With PET-OMAD-S (machine-learned potential), we obtain for cubic SnTa<sub>6</sub>Sb (space group F4<sub>1</sub>32) (2/2 superlattice) a bulk modulus B<sub>0</sub> of 184 GPa.

Calculations on orthorhombic PbSnSi<sub>2</sub>CGe<sub>3</sub> (space group Pmm2) (1/1 superlattice) with r²SCAN yield a mean bond length at the Pb site for 2-fold coordination of 2.440 Å.

Calculations on orthorhombic HfGeSi<sub>2</sub>O<sub>8</sub> (space group Imm2) (1/1 superlattice) with GGA-PBEsol yield an enthalpy of formation of -2.64 eV atom⁻¹.

Experiment gives CsTlCl3 (perovskite) an optical gap of 2.5 eV (approximate value). Calculations on cubic cesium thallium trichloride (space group Fm-3m) with SCAN yield a theoretical bandgap of 1.16 eV.

Calculations on sodium chloride with GGA-PBE yield a hole effective mass (harmonic mean over directions) of 1.276 m_0.

Calculations on Al2SbAs (space group Pmn21) (2 + 2 superlattice) with GGA-PBE yield an atomic volume of 26.7 Å3/atom.

With GGA-PBE, we obtain for tetragonal ordered TiTa<sub>0.5</sub>Nb<sub>0.5</sub>Ru<sub>2</sub> (space group P4/mmm) (2/2 superlattice) an enthalpy of formation of -0.51 eV atom⁻¹.

Calculations on Zr2Sn2S4SeTe3 (space group Pm) (2 + 2 superlattice) with GGA-PBEsol yield a mean bond length at the Sn site for 6-fold coordination of 2.755 Å and a mean bond length at the Zr site for 6-fold coordination of 2.703 Å.

With LDA, we obtain for a sheet of InGaS2 (remark: doubtful) an ionization potential (IP) of 6.26 eV.

With LDA, we obtain for a sheet of molybdenum diselenide (two monolayers in the same orientation, selenium above selenium) an ionization potential (IP) of 5.56 eV.

Calculations on monoclinic Al<sub>4</sub>Ni<sub>3</sub>CoSi<sub>4</sub> (space group P2<sub>1</sub>/m) (4/4 superlattice) with LDA yield a theoretical density of 4.677 g/cm³, an average distance from each atom to its closest neighbor of 2.309 Å, a length of lattice vector a of 6.652 Å, a unit-cell parameter b of 3.838 Å, a lattice parameter c of 12.85 Å and a conventional unit-cell parameter β of 99.77 deg.

With GGA-PBEsol, we obtain for La6LuSc (space group Pmm2) (2 + 2 superlattice) an enthalpy of formation of 0.06 eV atom⁻¹.